Simulation summary

one Sr atom on free-standing pristine monolayer 1H-MoS2, at its deepest site by r2SCAN+rVV10 (remark: the spin state depends on the k-mesh) -> Hirshfeld moment of Sr 0.47 μB, net spin moment 2 μB